FeRh4PdGa2 (space group P4/mmm)
functional: r²SCAN
first-neighbor distance r(Fe–Rh): 2.56 angstrom
first-neighbor distance r(Rh–Ga): 2.56 angstrom
first-neighbor distance r(Rh–Pd): 2.67 angstrom